When the reaction MoO2Cl2 → MoO2Cl* + Cl* at a full inhibitor layer of ethanethiol (bound by EtSH → C2H5S* + ½ H2; 5.9 per nm²), less one molecule per cell, on bare Mo(110) (1.54 nm² cell, gas at 10 Pa) is calculated with transition-state theory on r2SCAN+rVV10 (remark: not checked against measurements; from a constrained structure, not a true saddle; the adsorbed precursor is ionized, so this holds only at about one per cell; the rate leaves out the wait in a deeper state, so may be far too fast; the top may be a constrained point on the way into the layer; with estimated vibrations), the Arrhenius activation energy at 400 °C, relative to the adsorbed state is 0.07 eV, the log10 of the pre-exponential factor for the reaction from the adsorbed state in s⁻¹ at 400 °C is 12.2 and the log10(k/s⁻¹) from the adsorbed state at 400 °C is 11.6.
When antimony adatom on free-standing monolayer hexagonal BN is calculated with HSE06 (remark: lacks dispersion, which matters here; such sites, shapes and spins missed their lab check), the nearest-neighbor Sb–N distance in charge state 0 is 4.36 angstrom and the Bader net charge on antimony in charge state 0 is 0.01 e.
When C<sub>N</sub> in wurtzite AlN (charge +1, spin 1, about C1 symmetry, nucleus: Al with 3 N at 1.86 to 1.89 Å and 1 C at 1.97 Å, 1.97 Å from the atom with the most spin) is calculated with HSE06 (remark: the isotropic part lacks core polarization), the ²⁷Al Fermi contact coupling A<sub>iso</sub> is -22.0 MHz and the b(²⁷Al) = (A<sub>∥</sub> − A<sub>iso</sub>)/2 is 1.13 MHz.
We ran transition-state theory on PBE0-D3(BJ) on the gas-phase reaction SbH2(OiPr) → SbH2(OH) + propene (remark: not checked against measurements) and found that its common logarithm of the unimolecular rate coefficient in the high-pressure limit (s⁻¹), 200 °C is -13.0, its common logarithm of the unimolecular rate coefficient in the high-pressure limit (s⁻¹), 300 °C is -8.3 and its common logarithm of the unimolecular rate coefficient in the high-pressure limit (s⁻¹), 400 °C is -5.0.
We ran r2SCAN+rVV10 on the ligand transfer F* + SnCl4 → Cl* + SnFCl3, which hands Cl to a top Al atom (originally bonded to 2 O and 2 F) on amorphous Al2O3 with 7.2 F per nm² (1.11 nm² cell) (remark: one patch of a glass that a learned potential made; the surface is metastable, as it has a lower form) and found that its length of the newly formed Cl-Al bond in the product is 2.08 angstrom.
We ran optB88-vdW//r2SCAN+rVV10 on the reaction Ru(tmm)(CO)3 → C7H5O3Ru* + H* (by C-H scission; Ru(tmm)(CO)3 = tricarbonyl(trimethylenemethane)ruthenium) at a full inhibitor layer of benzaldehyde (bound by benzaldehyde → C7H5O* + ½ H2; 2.5 per nm²), less one molecule per cell, on clean Ru(0001) (1.57 nm² cell) (remark: not checked against measurements) and found that its saddle-point energy relative to the isolated reactants is -0.03 eV, its barrier height measured from the adsorbed state is 0.83 eV, its TS energy on the inhibited surface relative to that on the uninhibited surface, each at its best site is 2.69 eV and its ΔE<sub>rxn</sub> (separated reactants → adsorbed products) is -0.41 eV.
We ran PBEsol on the rutile modification of TiO<sub>2</sub> (stress-free, space group I212121) (remark: not checked against measurements; its symmetry isn't settled) and found that its lowest optical phonon frequency ω(Γ) for the 24-atom cell with no LO-TO correction is 13 cm-1 and its Gamma-point frequency of the top optical branch (24-atom cell, nonanalytic term omitted) is 795 cm-1.
We ran RPBE//r2SCAN+rVV10 on an inhibitor layer of ethanol (bound by EtOH → C2H5O* + H*) on bare C54-TiSi2(001) (1.57 nm² cell) (remark: r2SCAN+rVV10 missed its lab check on layers' densities and losses; the slab has a lower form) and found that its incremental reaction energy per molecule from 0 to 0.6 molecules per nm² is -1.34 eV, its incremental reaction energy per molecule from 0.6 to 1.3 molecules per nm² is -1.29 eV, its incremental reaction energy per molecule from 1.3 to 1.9 molecules per nm² is -0.96 eV, its incremental reaction energy per molecule from 1.9 to 2.6 molecules per nm² is -0.92 eV, its incremental reaction energy per molecule from 2.6 to 3.2 molecules per nm² is -0.89 eV and its incremental reaction energy per molecule from 3.2 to 3.8 molecules per nm² is -1.00 eV.
We ran r2SCAN on diffusion of the interstitial N in bulk CsCl-type RuAl (remark: not checked against measurements) and found that its diffusion barrier is 1.97 eV.
We ran ωB97X-D3(BJ) on the product complex of the gas-phase silylation Al(N(CH3)2)3 + SiH4 → Al(N(CH3)2)2(SiH3) + HN(CH3)2 (singlet) and found that its entropy difference ΔS vs. free reactants (298 K, 1 bar) is -122.6 J/(mol K) and its net Hirshfeld charge on the first reactant moiety is 0.08 e.
When wurtzite AlN with 16.7% Fe on the cation sublattice (stress-free, one quasi-random Al40Fe8N48 cell) is calculated with r2SCAN+rVV10 (remark: an electronic state is unsure), the volume/cation is 21.19 Å^3, the c/a lattice parameter ratio is 1.602, the average internal parameter u is 0.3815 and the net spin moment per supercell from a spin-parallel start is 40 μ_B.
We ran r2SCAN+rVV10 on perovskite SrTiO3 with 2 Nb for Ti and 1 Sr vacancy in 8 formula units (lowest arrangement found, stress-free, space group P2) (remark: not checked against measurements) and found that its maximum displacement of oxygen atoms from their ideal sites is 0.34 angstrom.